DFT results

* gas-phase dissociation GaHMe2⁺ → GaHMe + CH3⁺: ωB97M-V//ωB97X-D3(BJ) (remark: not checked against measurements) dissociation energy at 0 K 4.05 eV